{"formula": "1T-SnSe2", "sg": "P-3m1", "case": "-1.5% biaxial strain in the (0001) plane", "xc": "PBE+D3(BJ)", "lowest zone-centre optic mode frequency (negative when imaginary) [1/cm]": 121.9}
{"formula": "NaCaIn3P4", "sg": "P-43m", "xc": "MACE-MPA-0+D3(BJ) (machine-learned potential)", "lowest zone-centre optic mode frequency (negative when imaginary) [1/cm]": 51.88}
{"formula": "PbSnGe2", "sg": "#160", "xc": "PBE", "lowest zone-centre optic mode frequency (negative when imaginary) [1/cm]": 35.75}
{"formula": "ordered Mg0.2Zn0.8O", "sg": "#166", "xc": "MACE-MPA-0 (machine-learned potential)", "lowest zone-centre optic mode frequency (negative when imaginary) [1/cm]": 75.29}